Calculated properties

[r²SCAN+U] Li11Ti6O18 (#11) (remark: the magnetic order is undecided): largest atomic moment = 0.10 μB, magnetisation = 0.03 T, size of the spin polarisation at Fermi level = 50 %, lead of parallel spins over the best other order = 1 meV per magnetic atom
[r²SCAN] Zr2Mo3C5 (#63), (010)-oriented surface: work function = 3.72 eV
[r²SCAN] K2Pb2Si2O7 (#164): shear modulus = 29 GPa, Young's modulus = 73 GPa
[r²SCAN] Sc2Ru3Sn2 (I4/mmm): bulk modulus = 143 GPa